Calculated properties

Crystal	Space group	System	Functional	Remark	Highest zone-center phonon frequency [cm⁻¹]
Nb₄Ni	Fmmm, No. 69	-	PET-OMat-S (machine-learned potential)	without LO-TO splitting	230
Mg₅ZnO₆	P4/mmm, No. 123	+2% biaxial strain in the (001) plane	DFT (PBEsol)	without LO-TO splitting	663
NiB (nickel monoboride)	Pnma, No. 62	-	r2SCAN meta-GGA	without LO-TO splitting	799
ordered HgS₀.₇₅Se₀.₂₅	I4/mmm, No. 139	-	PET-MAD-S 1.6 (machine-learned potential)	without LO-TO splitting	243